Simulation summary

At the transition-state theory on HSE06-D3(BJ)//r²SCAN+rVV10 level, the etch step (*N)3Si(NH2) + HF(g) → (*N)3SiF + NH3(g) (HF replacing NH2) on amorphous Si3N4 with 4.3 NH2 and 4.3 NH per nm² (at the Si that starts bonded to N at 1.72, N at 1.75, N at 1.77 and N at 1.77 Å, whose 1.72 Å bond breaks, 1.16 nm² cell) (remark: r2SCAN+rVV10 missed its lab check on barriers; its edge-sharing tetrahedra may be unusually reactive; one patch of a glass that a learned potential made; one site of one small amorphous model; the surface is metastable, as it has a lower form) shows a log10 of the elementary-step rate per free surface site in s⁻¹ from the gas at p = 1 Torr and T = 250 °C of -0.7, a log10 of the elementary-step rate per free surface site in s⁻¹ from the gas at p = 1 Torr and T = 600 °C of 0.4, a log10 of the rate constant in s⁻¹ for passage from the adsorbed state through the TS at 25 °C of -7.7, a log10 of the rate constant in s⁻¹ for passage from the adsorbed state through the TS at 250 °C of 0.9 and a log10 of the rate constant in s⁻¹ for passage from the adsorbed state through the TS at 600 °C of 5.4.
At the r2SCAN level, OsYB2 (Pnma) (c > a > b) shows a unit-cell edge length a of 5.890 Å, a cell length b of 5.306 Å and a lattice constant c of 6.372 Å.
At the PBEsol level, a hydrogen interstitial in ferroelectric orthorhombic hafnium oxide (at the global minimum of its migration energy profile) (remark: not checked against measurements) shows a relaxation volume of the defect with charge -1, electron chemical potential at the VBM of 3.6 Å^3 and a relaxation volume at charge -1, Fermi level at the bottom of the conduction band of 1.7 Å^3.
According to r²SCAN on HSE06 geometries, the complex formed by a nitrogen interstitial and a carbon interstitial in silicon (Si) (charge 0, spin 1/2, about Cs symmetry, nucleus: Si with 1 N at 1.74 Å, 1 C at 1.84 Å and 3 Si at 2.32 to 2.50 Å, 1.84 Å from the atom with the most spin, mean of 2 alike) (remark: the isotropic part lacks core polarization) has a ²⁹Si isotropic hyperfine coupling constant of 30.7 MHz and an anisotropic ²⁹Si hyperfine constant b (A∥ = a + 2b) of -0.97 MHz.
According to r2SCAN, an O atom (bonded to 2 Ga and 1 Zn; 2.75 Å from the defect) (the higher in coupling of 2 such) at an O vacancy (charge +2; the missing O was bonded to 1 Ga and 2 Zn; nearest metals Zn at 2.1 Å, Ga at 2.5 Å, Zn at 2.5 Å, Ga at 2.6 Å and Ga at 3.7 Å) in amorphous Ga-Zn oxide (Ga:Zn = 1:2) (remark: such values missed their lab check; a learned potential made the glass) has a ¹⁷O NMR quadrupolar coupling parameter C_Q of 5.12 MHz and an asymmetry η_Q of the quadrupole coupling tensor of 0.60.
At the RPBE//rev-vdW-DF2 level, the reaction Mo(N(CH3)2)3(NH3)* → Mo(N(CH3)2)2(NH3)* + N(CH3)2* on Mo/N-terminated β-Mo2N(001) (remark: this method puts whole depositions too far uphill) shows a Δ_rE for separately adsorbed species of -1.09 eV.
According to ωB97M-V//ωB97X-D3(BJ), gaseous MoO2ClBr (name: bromochlorodioxomolybdenum) has a molybdenum 4d content of the orbital containing the added electron in the relaxed negative ion of 60 %, an oxygen 2p content of the orbital containing the added electron in the relaxed negative ion of 17 %, a bromine 4p content of the orbital containing the added electron in the relaxed negative ion of 9 %, a chlorine 3p content of the orbital containing the added electron in the relaxed negative ion of 8 %, a portion of the geometry-optimised anion's extra-electron orbital falling outside the shells occupied in the free atoms of 5 % and an excess-electron orbital RMS radius (optimised anion) of 1.7 Å.
According to HSE06, missing O atom near the interface of amorphous HfO2 with amorphous InGa3Zn2O8 (2.0 Å deep in the a-HfO2 layer measured from interface 2, bonded to 3 Hf) (remark: one site in one model; one charge is only metastable; not converged with the cell's size; a charge may be bound only by the small cell; a lower structure may be missing; this method missed its lab check) has a defect level (+2/0) above E_V of a-InGa3Zn2O8 of 3.87 eV, an E_C − E_t (+2/0, a-InGa3Zn2O8) of -1.01 eV, a defect level (+2/0) above E_V of a-HfO2 of 3.79 eV and an E_C − E_t (+2/0, a-HfO2) of 1.76 eV.
According to r²SCAN+rVV10, SiH4(ads) on clean Ti(0001) (coverage 0.84 per nm², reacted: split into SiH (on Ti) and 3 × H (on Ti), 3 Si-H bonds opened) (remark: the slab's magnetism is unchecked; the slab's magnetism is probably much exaggerated) has a shortest bond from adsorbate Si to surface Ti of 2.53 Å and a shortest bond from adsorbate H to surface Ti of 1.96 Å.
According to PBE0-D3(BJ)/SMD//B3LYP-D4 with 12 explicit outer waters, the aqueous equilibrium [Ru(SO4)(H2O)5]⁺ + SO4²⁻ ⇌ [Ru(SO4)2(H2O)4]⁻ + H2O (ligand, in any protonation state: sulfate) (remark: the same calculation in ωB97M-V/SMD missed its lab check; the method's mean absolute error on like measurements is 2.2 log units; a structure keeps a stray imaginary mode) has a log10 K_assoc at T = 25 °C of 4.4.
At the LAK on r²SCAN geometries level, an In atom (neighbours O at 2.16, 2.21, 2.23, 2.24 and 2.37 Å; H at 1.87 Å; nearest metal Ga at 3.12 Å; 1.87 Å from the defect) at interstitial H (charge -1; as H on metal; nearest metals In at 1.9 Å, In at 2.0 Å, Ga at 2.8 Å, Ga at 3.0 Å and In at 3.5 Å) in amorphous multicomponent oxide with In, Ga and Zn cations in a mole ratio of 3:2:1 (remark: such values missed their lab check, which had only other elements; a learned potential made the glass; the structure isn't a minimum in HSE06; usually not the lowest form at this charge) shows a C_Q(¹¹⁵In) of 203 MHz and an asymmetry η_Q of the quadrupole coupling tensor of 0.88.
At the PBE0-D3(BJ) on r²SCAN+rVV10 geometries level, the reaction Si-O + H2O → Si-OH + H-O of one molecule with one Si-O bond in amorphous SiO2 with one OH group per six Si atoms (Si36O75H6 model) (one bond chosen as representative, 1.61 Å long, coordination 4 O at the attacked Si and 2 Si at the leaving O, angle at that O 171°) (remark: barely checked against measurements; the glass is a bond-switching model; probably about 0.2 eV too low, to judge by coupled cluster on molecules) shows a ΔE‡ (relative to the separated gas molecule and glass) of 1.25 eV and an activation barrier ΔE‡ referenced to the molecule's most stable precursor state at the bond of 1.57 eV.
At the optB88-vdW//rev-vdW-DF2 level, adsorbed CH3CH(CH3)OH on Cu(111) (remark: the same calculation in rev-vdW-DF2 missed its lab check on binding energies) shows a harmonic Gibbs free energy of adsorption at 10 Pa and 200 °C of 0.57 eV, a harmonic Gibbs free energy of adsorption at 10 Pa and 300 °C of 0.81 eV and a harmonic Gibbs free energy of adsorption at 10 Pa and 400 °C of 1.04 eV.
According to PBEsol Born charges, the cell's unreacted O-H bonds (15, held in place) around the step O-H* + Hf(MeCp)2Me(OMe) → O-Hf(MeCp)2(OMe)* + CH4 on hydroxylated α-Al2O3(0001), with 15.3 bridging OH per nm² (1.4 nm² cell) (remark: not checked against measurements; the product may have lower forms; rough, from few k-points) has a sum of the infrared intensities of their stretching vibrations after the step, for light polarized along the surface normal of 75 km/mol.
According to r²SCAN-D4//ωB97X-D3(BJ), the gas-phase ion-pair formation e⁻ + BiH2 → BiH⁺ + H⁻ + e⁻ (remark: not checked against measurements) has a thermochemical threshold at 0 K of 9.69 eV.
According to B2GP-PLYP-D3(BJ)//ωB97X-D3(BJ), the O-loss channel forming CuO⁻ in DEA to gaseous CuO2 (remark: not checked against measurements; the double hybrid and the other functionals disagree; a ground state's spin is unsure) has a thermochemical threshold at 0 K of -0.29 eV.
At the PBEsol level, S at the Σ5 (001) twist boundary in face-centred cubic Ir (one segregated atom for every 0.74 nm² of boundary) (remark: only its sign in r2SCAN was checked against measurements) shows a ΔW_sep per solute atom (Rice-Wang), solute at the most stable site of either fracture surface, negative for embrittlement of -3.73 eV.
According to r²SCAN+rVV10, ZrCp(NMe2)3 adsorbed on α-cristobalite SiO2(101) with 4.9 single silanols per nm² (coverage 0.61 per nm², intact) (remark: at best metastable, as a reacted form is lower in r2SCAN+rVV10) has an adsorbate charge state from Bader charge analysis (net charge, electron gain negative) of 0.18 e and a ΔE_vac on adsorption of -1.00 eV.
At the r²SCAN ΔSCF level, an In atom (with a share of the trapped electrons; neighbours O at 2.11 and 2.21 Å; nearest metal Zn at 2.66 Å; 2.28 Å from the defect) at an O vacancy holding one H (charge -1; as H on metal; the missing O was bonded to 2 In and 1 Zn; nearest metals Zn at 1.8 Å, In at 2.3 Å, In at 2.3 Å, Ga at 3.2 Å and Ga at 3.7 Å) in low-density a-InGaZnO4 (ρ = 4.75 g/cm³) (remark: not checked against measurements; a learned potential made the glass; metals trap two of the electrons, and in HSE06 such forms are almost never as stable as charge +1; without the cell's charged background, about 0.2 eV higher per unit of positive charge) shows an In 3d core-level binding energy shift relative to the In average in the defect-free film of -0.12 eV.
At the HSE06 on r²SCAN+rVV10 geometries level, layered hexagonal (held flat) AlN with Sc on 41.7% of the cation sites (stress-free, one quasi-random Al28Sc20N48 cell) (remark: this method missed its lab check) shows a computed energy band gap (counting any defect levels) of 2.49 eV.
According to PBE0-D3(BJ)//ωB97X-D3(BJ), the electron-induced heterolytic cleavage SnF4(C2H4) → SnF3(C2H4)⁺ + F⁻ in the gas phase (remark: not checked against measurements) has a thermochemical threshold at 0 K of 9.28 eV.
At the ωB97M-V//ωB97X-D3(BJ) level, gaseous Hf(NH2)(NMe2)2⁻ (anion of: amidobis(dimethylamido)hafnium) shows a lowest-energy spin multiplicity of 1.
At the harmonic transition-state theory on RPBE//rev-vdW-DF2 level, the surface dissociation step SiF3N(CH3)2* + * → SiF2N(CH3)2* + F* on Ni/Si-terminated NiSi(111) (remark: the saddle is mainly another motion than the bond's breaking; the reactant is unbound in this method, so this means little) shows a 200 °C forward rate constant, log10(k/s⁻¹) of 4.4, a 300 °C forward rate constant, log10(k/s⁻¹) of 5.7 and a 400 °C forward rate constant, log10(k/s⁻¹) of 6.6.
According to harmonic transition-state theory on RPBE//rev-vdW-DF2, the reaction of adsorbed Al(CH3)3 with adsorbed MoF6 to form adsorbed Al(CH3)3F and MoF5 on Mo(110) (remark: only an estimate, as no saddle converged) has a log10 of the site-normalized backward rate constant in s⁻¹ at unit coverages, 300 °C of -1.0.